Simulation summary

* θ-Al2O3 (C2/m), Mg on Al's site next to a vacancy of O, charge 0, spin 1/2, on the O site with 3 Al at a mean 1.83 Å and the Al site with 6 O at a mean 1.93 Å, about C1 symmetry, nucleus: O with 3 Al at 1.77 to 1.85 Å, 3.42 Å from the atom with the most spin: HSE06 (remark: this charge is never the stable one) isotropic ¹⁷O HFCC -16.8 MHz, axial component of the ¹⁷O hyperfine tensor, (A∥ − A_iso)/2 -2.78 MHz, eQV_zz/h at the ¹⁷O nucleus 4.27 MHz, asymmetry parameter η 0.36, Voronoi spin population of the atom 0.026 electrons, s-orbital spin population in the atom's PAW sphere 0.002 electrons
* alpha-quartz GeO2, (Hf_Ge + N_O) complex, charge +1, spin 1, about C1 symmetry, nucleus: O with 1 Ge at 1.74 Å and 1 Hf at 1.92 Å, 2.76 Å from the atom with the most spin: PBEsol on HSE06 geometries isotropic ¹⁷O HFCC -5.45 MHz, axial component of the ¹⁷O hyperfine tensor, (A∥ − A_iso)/2 -4.67 MHz, eQV_zz/h at the ¹⁷O nucleus -4.59 MHz, Voronoi spin population of the atom 0.059 electrons